Simulation summary

Ag₅S (Cmmm) was studied in DFT-r2SCAN, where its interband ε2 (3 eV) equals 9.0 and its interband ε2 (5 eV) equals 4.9.
Ba₂Ni (P4₂/mnm) was studied in DFT-r2SCAN, where its interband ε2 (0.5 eV) equals 23, its interband ε2 (0.75 eV) equals 30, its interband ε2 (1 eV) equals 26, its interband ε2 (1.25 eV) equals 24, its interband ε2 (1.5 eV) equals 25 and its interband ε2 (2 eV) equals 13.
MgHfGa₆ (P4/mmm) was studied in DFT-r2SCAN, where its interband ε2 (0.5 eV) equals 122, its interband ε2 (0.75 eV) equals 93, its interband ε2 (1 eV) equals 78, its interband ε2 (1.25 eV) equals 63, its interband ε2 (1.5 eV) equals 50 and its interband ε2 (2 eV) equals 32.
Mg8Cu2In (C2/m) was studied in DFT-r2SCAN, where its interband ε2 (3 eV) equals 4.6 and its interband ε2 (5 eV) equals 1.3.